Calculations on In6Al2N5As3 (space group Cm, No. 8) with DFT-PBEsol (remark: without LO-TO splitting) yield a highest phonon wavenumber at q = 0 (without LO–TO splitting) of 654 1/cm.

With rVV10, we obtain for HfTiSe2Te2 (space group Pm, No. 6) (using the HfZrSe2Te2 cell parameters) (remark: without LO-TO splitting) a highest phonon wavenumber at q = 0 (without LO–TO splitting) of 234 1/cm.

Calculations on HfPt2S2Se4 (space group P3m1, No. 156) with r²SCAN+D3(BJ) (remark: without LO-TO splitting) yield a highest phonon wavenumber at q = 0 (without LO–TO splitting) of 323 1/cm.

With DFT-PBEsol, we obtain for TaV2C2 (space group R-3m, No. 166) (remark: without LO-TO splitting) a highest phonon wavenumber at q = 0 (without LO–TO splitting) of 654 1/cm.

With HISS, we obtain for SrRhGa (space group P4/nmm, No. 129) (remark: without LO-TO splitting) a highest phonon wavenumber at q = 0 (without LO–TO splitting) of 241 1/cm.

Calculations on Y2InC (space group R-3m) with SevenNet-l3i5 (machine-learned potential) (remark: without LO-TO splitting) yield a highest phonon wavenumber at q = 0 (without LO–TO splitting) of 379 1/cm.

Calculations on C54 TiSi2 (space group Fddd, No. 70) with DFT-PBEsol (remark: without LO-TO splitting) yield a highest phonon wavenumber at q = 0 (without LO–TO splitting) of 440 1/cm.

With DFT-r2SCAN, we obtain for BaVN3 (space group Cmcm, No. 63) (remark: without LO-TO splitting) a highest phonon wavenumber at q = 0 (without LO–TO splitting) of 1151 1/cm.

With r²SCAN+rVV10, we obtain for TiSnSSe3 (space group P3m1, No. 156) (under 1.5 GPa pressure) (remark: without LO-TO splitting) a highest phonon wavenumber at q = 0 (without LO–TO splitting) of 321 1/cm.

With DFT-PBEsol, we obtain for VB2 (space group R-3m, No. 166) (using the WB2 cell parameters) (remark: without LO-TO splitting) a highest phonon wavenumber at q = 0 (without LO–TO splitting) of 899 1/cm.

Calculations on Cs4TlBr5 (space group I4, No. 79) (+1% equibiaxial strain in (001), other strain components zero) with DFT-PBEsol (remark: without LO-TO splitting) yield a highest phonon wavenumber at q = 0 (without LO–TO splitting) of 81 1/cm.

Calculations on Hf2NbTe2 (space group I4/mmm) with r²SCAN+D3(BJ) (remark: without LO-TO splitting) yield a highest phonon wavenumber at q = 0 (without LO–TO splitting) of 234 1/cm.